DFT results

With r2SCAN+rVV10, we obtain for a neutral O atom on N's site in clean Ga-adatom GaN(000-1)-(2×2) surface (1.05 nm² cell) (remark: the polar slab has an unscreened field; the reference has a trapped carrier, so it depends on that one's depth) a mean length of the O atom's bonds to the host (in the top atomic layer (a threefold site)) of 1.88 Å and a mean length of the O atom's bonds to the host (in the fifth atomic layer) of 2.04 Å.